With PBEsol, we obtain for trigonal Nb₂CN (No. 156) (remark: doubtful) a ⟨vF⟩ of 3.343 10⁵ m/s.
Calculations on trigonal Fe₂Si (diiron silicide) (No. 164) with r2SCAN (remark: doubtful; without LO-TO splitting) yield a maximum zone-center phonon frequency (no LO-TO splitting) of 376 1/cm.
Calculations on rhombohedral YInSe₃ (No. 160) with LDA (remark: doubtful: it includes the strain energy of another functional's geometry) yield a formation energy of -1.2 eV per atom.
With LDA, we obtain for tetragonal Ti₆CoCuRh₄ (No. 139) a calculated VBM–CBM gap of 0.0 eV.
Calculations on rhombohedral Pb₃SnSTe₃ (No. 160) (uniaxial strain ε = +2% along [0001]) with HLE17 yield a calculated lowest direct bandgap of 1.258 eV.
Calculations on triclinic MgGaAlS₂Te₂ (No. 1) with LDA yield a hole eff. mass (directional harmonic avg.) of 1.009 m0.
Calculations on cubic ScAgCd₂ (No. 225) (-0.8% isotropic strain within the (111) plane) with rSCAN yield a D(E) averaged from about 0.2 eV below to about 0.2 eV above EF of 0.421 states/eV per atom and a ⟨vF⟩ of 6.052 10⁵ m/s.
Calculations on monoclinic Cd₂Si₂AsN₃ (No. 5) with LDA (remark: doubtful: the gap is so narrow that the bands may be inverted) yield a hole eff. mass (directional harmonic avg.) of 0.701 m0.
With PBEsol, we obtain for PdCuP2 (P-3m1) a volume per atom of 15 Å^3/atom.
Calculations on tetragonal Ba₂AgCu (No. 123) with rev-vdW-DF2 yield a D(E) averaged from about 0.2 eV below to about 0.2 eV above EF of 0.975 states/eV per atom.
With HSE06, we obtain for tetragonal CuGa₃Sb₂Se₂ (No. 115) a calculated lowest direct bandgap of 0.337 eV, a hole eff. mass (directional harmonic avg.) of 0.104 m0, a G_VRH of 31.65 GPa, a VRH Young's modulus of 80.23 GPa, an elastic tensor component C11 of 110.5 GPa and an elastic tensor component C12 of 22.27 GPa.
Calculations on cubic IrPd₃ (No. 221) with PBEsol (remark: without LO-TO splitting) yield a maximum zone-center phonon frequency (no LO-TO splitting) of 233 1/cm.
Calculations on rhombohedral MgCd₂WO₆ (No. 146) (P = 10 GPa) with PBEsol yield a lowest Γ-point phonon frequency excluding acoustic modes (imaginary reported as negative) of 35.02 1/cm, a mean electronic dielectric constant ε∞ of 5.584, a long-wavelength index of refraction (isotropic average) of 2.363 and a birefringence Δn (ne − no) of -0.043.
Calculations on cubic PtAg₃ (No. 221) (P = 4 GPa) with SCAN yield a ⟨vF⟩ of 9.168 10⁵ m/s.
With vdW-DF3-opt2, we obtain for Cs2NaIrCl6 (Fm-3m) a volume per atom of 27 Å^3/atom.
Calculations on ε1-tricopper germanide (+1% isotropic strain within the (010) plane) with PBEsol+D3(BJ) yield a D(E) averaged from about 0.2 eV below to about 0.2 eV above EF of 0.280 states/eV per atom.
Calculations on rhombohedral LiLaTe₂ (No. 166) with PBEsol (remark: without LO-TO splitting) yield a maximum zone-center phonon frequency (no LO-TO splitting) of 202 1/cm.
With PET-OMAD-S (machine-learned potential), we obtain for orthorhombic ordered HgPbS₀.₅Se₀.₅Te (No. 35) a formation energy of -0.2 eV per atom.
Calculations on orthorhombic Al₄CO₄ (aluminium tetraoxycarbide) (No. 36) (under biaxial strain of +1% in the (001) plane, other dimensions fixed) with r²SCAN+D3(BJ)-ATM yield an E(ε) − E(0) of 2.589 meV per atom and a mean biaxial stress (tension positive) of 3.313 GPa.
Calculations on tetragonal BeZn₂CdTe₄ (No. 111) with HSEsol yield a calculated lowest direct bandgap of 2.175 eV.
With r2SCAN, we obtain for orthorhombic MgPt₂Ni (No. 65) (+6.75% shear deformation between [010] and [100]) a magnetic moment per atom of 0.3 μB/atom.
With PBEsol, we obtain for tetragonal MgAg₂SiTe₄ (No. 121) (remark: doubtful) a mean electronic dielectric constant ε∞ of 9.949 and a long-wavelength index of refraction (isotropic average) of 3.154.
Calculations on orthorhombic ordered In₀.₇₅Ga₀.₂₅Sb₀.₂₅As₀.₇₅ (No. 38) with r2SCAN yield a formation energy of -0.3 eV per atom.
With SevenNet-0 (machine-learned potential), we obtain for Ba2CuAuO4 (P4/mmm) (-2% biaxial strain in the (100) plane) (remark: without LO-TO splitting) a maximum zone-center phonon frequency (no LO-TO splitting) of 578 1/cm.
With PBEsol, we obtain for rhombohedral CuAgSn (No. 166) a lowest Γ-point phonon frequency excluding acoustic modes (imaginary reported as negative) of 38.91 1/cm, a phonon-limited in-plane resistivity ρab at 300 K of 7.050 μΩ·cm, a phonon contribution to the c-axis resistivity at 300 K of 18.54 μΩ·cm, a λ of 0.327 and an electron mean free path λ (300 K) of 14.68 nm.
Calculations on tetragonal Cd₂La₂Sb₂N (No. 139) with mBEEF yield a D(E) averaged from about 0.2 eV below to about 0.2 eV above EF of 0.354 states/eV per atom.
With r2SCAN, we obtain for orthorhombic Zr₂BC (No. 38) a formation energy of -0.5 eV per atom.
Calculations on hexagonal C₆N₆O₃ (No. 176) (P = 2 GPa) with r²SCAN+D3(BJ) yield a lowest Γ-point phonon frequency excluding acoustic modes (imaginary reported as negative) of 80.25 1/cm.
Calculations on SrGaH5 (F-43m) with HSE06 yield a lowest Γ-point phonon frequency excluding acoustic modes (imaginary reported as negative) of 87.13 1/cm.
With PBEsol, we obtain for Y2ZnGe3 (P-6m2) (remark: without LO-TO splitting) a maximum zone-center phonon frequency (no LO-TO splitting) of 252 1/cm.
With PET-OMat-S (machine-learned potential), we obtain for orthorhombic CdB₂O₄ (cadmium metaborate) (No. 66) (uniaxial strain ε = -0.8% along [100]) an E(ε) − E(0) of 0.825 meV per atom and a σ (uniaxial, tension positive) of -3.366 GPa.
With r2SCAN, we obtain for Fe7Al2 (P-3m1) (+3.6% biaxial strain in the (0001) plane) an ε⊥ (normal to the (0001) plane) of -0.944 %.